## 6R-CaSi2 (No. 166)
WC results
density of states within about 0.4 eV of the Fermi energy: 0.196 states/eV per atom

## rhombohedral MnNiTi2O6 (No. 146), neutral manganese-site vacancy, cell size N_atoms = 40
DFT (PBE) results
calculated E_gap (HOMO-LUMO): 0.000 eV

## monoclinic In2TeSe (No. 8), 2D sheet, number of layers: 1
PBE+D3(BJ) results
hole effective mass mh* harmonically averaged over directions: 0.331 m_0

## SnSSe (Pm), sheet, 2 layers
HSE06@PBE results
remark: doubtful
E_vac − E_VBM: 6.4 eV

## monoclinic AuSe (No. 12), (010) slab, 7.5 Å thin film
r2SCAN meta-GGA results
work function φ: 5.2 eV

## monoclinic Ga4Al2SbP2N3 (No. 6)
DFT (PBEsol) results
mean atomic volume: 16 Å³/atom

## monoclinic YSc2In3N6 (No. 12)
SevenNet-l3i5+D3(BJ) (machine-learned potential) results
min. optical phonon freq. at Γ (imag. as negative): 109.8 cm⁻¹

## CdZn2SeTe2 (P3m1)
PET-MAD-S 1.6 (machine-learned potential) results
formation energy: -0.6 eV per atom

## Na6AsPS4Se4 (P1)
revTPSS results
remark: doubtful: it includes the strain energy of another functional's geometry
formation energy: -0.8 eV per atom

## BiSbTe3 (R3m), sheet, 2 layers
r²SCAN+rVV10 results
remark: doubtful
electron affinity (EA): 4.4 eV

## gupeiite (Fe3Si), substitutional aluminum impurity at the silicon site, 1 in every 8 substituted
PET-OMat-S (machine-learned potential) results
ΔE_sub: 0.5 eV

## rhombohedral Ge2SiN4 (No. 160)
HSEsol results
calculated width of the largest electronic gap close to EF: 3.173 eV
calculated E_gap (HOMO-LUMO): 3.173 eV